Calculated properties

β-Si3N4(0001) with surface densities of 6.0 nm⁻² for NH2 and 6.0 nm⁻² for NH, band of the antisymmetric C-H stretch of CH3 bonded to C (6 modes per cell) at the reacting site after the step N-H* + Hf(NEtMe)4 → N-Hf(NEtMe)3* + HNEtMe, 1.5 nm² surface cell by PBEsol (remark: such values missed their lab check in r2SCAN+rVV10; the product may have lower forms) → harmonic wavenumber (intensity-weighted mean) 3020 cm-1
reaction CH3C(CH2)CHC(CH2)CH2* + O* → CH3C(CH)CHC(CH2)CH2* + OH* on the Ru(10-15) surface by harmonic transition-state theory on r2SCAN+rVV10//rev-vdW-DF2 (remark: the same calculation in rev-vdW-DF2 missed its lab check on barriers) → log10 of the forward rate constant in s⁻¹ (200 °C, per site at unit coverages) -9.5, log10 of the forward rate constant in s⁻¹ (300 °C, per site at unit coverages) -5.6, log10 of the forward rate constant in s⁻¹ (400 °C, per site at unit coverages) -2.9, log10 of the backward rate constant in s⁻¹ (300 °C, per site at unit coverages) -0.2
the gas-phase dissociation TiMeF3 → TiMeF2 + F by ωB97M-V//ωB97X-D3(BJ) (remark: not checked against measurements) → bond dissociation energy at 0 K 5.90 eV
O vacancy with added NH near the interface of amorphous Al2O3 on bixbyite In2O3(001), at a depth of 0.1 Å in amorphous Al2O3 from interface 1 by HSE06 (remark: one site in one model) → net spin moment (charge state +1) 1 μB, largest Hirshfeld spin of one atom, on O (charge state +1) 0.79 μB
dissociation of SiI3OC(CH3)(CHC(CH3)(O))* into acac* and SiI3* on Si-terminated RhSi(011) (MnP structure, b < a < c setting), acac: acetylacetonate by rev-vdW-DF2 (remark: this method missed its lab check; only an estimate, as no saddle converged; a reactant or product has no intact minimum; further bonds break past the saddle) → energy of the transition state relative to the gas-phase reactant -1.87 eV
α-cristobalite SiO2(101) with 4.9 single silanols per nm², band of the Si-O stretch of O bonded to Hf and Si (mixed with the symmetric Hf-O stretch of O bonded to Hf and Si; the higher in wavenumber of 2 such; one mode per cell) at the reacting site after the step Hf-O-H* + SiCl4 → Hf-O-SiCl3* + HCl (earlier: HfCl4 binds at O-H and loses Cl as HCl, then H2O replaces the grafted group's Cl with OH, releasing HCl (three times)), 1.6 nm² cell by PBEsol (remark: not checked against measurements; a dipole slope is far from the other methods'; the product may have lower forms) → infrared intensity (per cell, field normal to the surface) 56 km/mol
an O vacancy near the interface of amorphous HfO2 on monolayer WS2, 6.1 Å into the amorphous HfO2 from interface 1, at a site bonded to 3 Hf by HSE06+D3(BJ) (remark: one site in one model; this method missed its lab check) → isotropic Hf-177 hyperfine coupling of the atom with the most spin (charge state +1) 239.4 MHz
the gas-phase dissociative ionization e⁻ + CCl2Br2 → CCl2Br + Br⁺ + 2 e⁻ by CCSD(T)//ωB97X-D3(BJ) → thermochemical threshold energy at 0 K 13.93 eV
the reaction Mo(N(CH3)2)4* → Mo(N(CH3)2)3* + N(CH3)2* on Mo(111) by rev-vdW-DF2 → Mo-N distance in the transition state (breaking bond) 2.57 Å, magnitude of the transition state's imaginary frequency (rigid slab) 88 cm-1, net Bader charge on the adsorbate in the transition state -0.79 e, zero-point correction to the forward barrier -0.01 eV
pristine W(110), reaction Hf(NMe2)4 → Hf(NMe2)3* + NMe2* (Hf(NMe2)4 = tetrakis(dimethylamido)hafnium) at a full inhibitor layer of iodoethane (bound by EtI → C2H4* + I* + ½ H2; 2.7 per nm²), less one molecule per cell,, surface cell area 1.48 nm² by r2SCAN+rVV10 (remark: not checked against measurements; from a constrained structure, not a true saddle; the inhibitors move aside, over an unknown barrier; the reference layer relaxed to a lower form) → transition-state energy (relative to the separated reactants) -0.23 eV, activation barrier (from the adsorbed state) 0.83 eV, shift of the transition-state energy by the inhibitor (inhibited less uninhibited surface, each at its best site) 3.36 eV
gas-phase dissociative ionization e⁻ + ZrCpH3 → ZrCpH2⁺ + H + 2 e⁻ by PBE0-D3(BJ)//ωB97X-D3(BJ) (remark: not checked against measurements) → thermochemical threshold energy at 0 K 9.20 eV
ZnInGaO4 (R3m), point defect Ge_Zn, ordered cell, q = +2, no phonon-electron scattering, n_def = 1e20 cm⁻³, isotropic average by PBEsol (partly with r2SCAN force constants) + T-matrix and Boltzmann transport (remark: the same calculation in r2SCAN missed its lab check on dopants that give free carriers; the defect's scattering is probably a little low; the real, disordered material conducts heat much less well) → lattice thermal conductivity at 300 K (with only the defect's force-constant change) 20.0 W/(m K)
P21/c monoclinic phase of Hf0.5Zr0.5O2 with Y dopants on 6.25% of cation sites and Ta co-dopants on 6.25%, epitaxial constraint: polar phase (001), biaxial strain -2%, orientation of lowest energy for this phase, 1 SQS, Hf14Zr14Y2Ta2O64 by r2SCAN+rVV10 (remark: not checked against measurements) → computed band gap (counting any defect levels) 4.13 eV
non-crystalline In–Ga–Zn oxide with [In]:[Ga]:[Zn] = 3:2:1, O atom (bonded to 2 Ga and 1 Zn; 3.55 Å from the defect) at interstitial H (charge -1; as a hydroxyl; nearest metals Ga at 2.4 Å, Zn at 2.6 Å, In at 2.7 Å, Ga at 2.8 Å and In at 2.9 Å) by r2SCAN (remark: such values missed their lab check; a learned potential made the glass; it may ionize in a larger cell; metals trap two of the electrons, and in HSE06 such forms are almost never as stable as charge +1) → quadrupole coupling C_Q of ¹⁷O 4.13 MHz, field-gradient asymmetry η 0.83
pristine Ir(111) surface, reaction MoOCl4 → MoOCl3* + Cl* (dissociative adsorption), 1.02 nm² supercell by r2SCAN+rVV10 (remark: this method missed its lab check on barriers; a higher saddle may lie on the way; a lower path may exist; the saddle covers only a later part of the step) → activation barrier (from the start of the path) 0.02 eV, transition-state energy (relative to the separated reactants) -3.41 eV, reverse barrier 0.42 eV
removal of one oxygen atom from an isolated AsO2Cl molecule to leave AsOCl by B2GP-PLYP-D3(BJ)//ωB97X-D3(BJ) (remark: not checked against measurements) → bond dissociation energy at 0 K 2.76 eV